[DFT-r2SCAN] CrBa2O3F (P4/nmm, tetragonal): lattice constant a = 3.985 Å, lattice constant c = 13.72 Å
[HSEsol] γ-CuTi, substitutional Li on the Cu site (LiCu), 25% Li: density of states within about 0.4 eV of the Fermi level = 0.446 states/eV per atom
[DFT-PBEsol] Ir2DySi2 (1 0 0) (I4/mmm, tetragonal), 4.0 Å film: surface energy = 2.23 J/m²
[AM05] Ir2SrGe2 (I4/mmm, tetragonal), substitutional Ag on the Ir site (AgIr), 1 in 10: density of states within about 0.4 eV of the Fermi level = 0.398 states/eV per atom